Calculated properties

compound & symmetry & system & theory & remark & result & experiment \\
\hline
Sc3Te2Se & P-3m1 & -3% uniaxial strain along [0001] & DFT-HSE06 & - & N(E) within ~0.2 eV of EF 0.547 states/eV per atom; strain energy Es 4.058 meV per atom; uniaxial stress (+ tensile, − compressive) -1.920 GPa & - \\
Co2ZrP2 & I4/mmm & - & SOGGA & without LO-TO splitting & highest phonon wavenumber at q = 0 (without LO–TO splitting) 499 cm-1 & - \\
InSc3LaN5 & Imm2 & - & DFT-HSE06 & - & calculated energy gap 1.1 eV & - \\
In3CuP2S2 & P-4m2 & - & DFT-PBEsol & - & B0 70 GPa & - \\
SnNaAs & P6_3mc & - & r2SCAN+D3(BJ) & - & atomic volume 27 A^3/atom & - \\
CrAu2O2 & P-3m1 & - & DFT-r2SCAN & - & lowest optical-branch frequency at the BZ center (negative for an imaginary mode) 15.83 cm-1 & - \\
InGa5N6 & P3m1 & - & DSH+SOC & - & calculated smallest direct gap 2.140 eV & - \\
ilmenite-type TiZnO3 & - & +2.4% biaxial strain in the (0001) plane, other dimensions held & HISS & - & calculated energy gap 5.4 eV & unstrained TiZnO3 (R-3): band gap 3.06 eV \\
Bi6La3SbAs2 & C2/m & -0.5% biaxial strain in the (010) plane & DFT-r2SCAN & - & calculated energy gap 0.0 eV & - \\
Zn3Ag2 & R-3m & - & WC & - & N(E) within ~0.2 eV of EF 0.214 states/eV per atom & - \\
NH4At & Imm2 & +2% biaxial strain in the (001) plane & N12 & - & atomic volume 18 A^3/atom & - \\
Sc2AlF9 & P-3m1 & - & r2SCAN+D3(BJ)-ATM & doubtful & harmonic mean of the directional hole effective masses 3.151 m0 & - \\